Crystal, Space group, System, Functional, Remark, Result, experimental value
trigonal Cu2Al3(10-10), P-3m1, 10.8 Å thick film, DFT (PBE), -, "near-Fermi-level density of states (DOS, window half-width ≈ 0.2 eV) 0.396 states/eV per atom", -
tetragonal Zn5S4Te(100), I-4m2, 3.9 Å thick film, r²SCAN+D3(BJ), "doubtful: the cells may differ in a second way, such as a distortion that only some of them made, so their differences needn't come from the stated change", calculated E_gap 2.22 eV, -
periclase (MgO), -, "neutral oxygen-site vacancy, 54-atom supercell, Mg-rich conditions", DFT-LDA, doubtful: it includes the strain energy of another functional's geometry, formation energy 1.51 eV, -
orthorhombic TiTaAl4, Amm2, "lead substituting for aluminum (site 2 of 4), sublattice concentration 1/24", DFT (PBE), doubtful: it includes the strain energy of another functional's geometry, substitution energy E_sub 2.43 eV, -
Y2O3, R-3c, "La substituting for Y, 1 in 12", WC, -, calculated maximum gap around the Fermi energy 4.235 eV; calculated electronic gap between occupied and empty levels 4.235 eV, undoped Y2O3 (Ia-3): band gap 5.7 eV
hexagonal close-packed Ni, -, -, DFT-LDA, -, net spin moment 0.62 μB per atom, "Ni (fcc, Fm-3m): saturation moment per atom 0.61 μB"
W2MoS6O3, Cmmm, -, PET-OMAD-S (machine-learned potential), -, bulk modulus B 100 GPa, -
tetragonal Ru2PtNi(110), P4mm, 5.7 Å thick film, DFT (PBE), -, "near-Fermi-level density of states (DOS, window half-width ≈ 0.2 eV) 1.269 states/eV per atom", -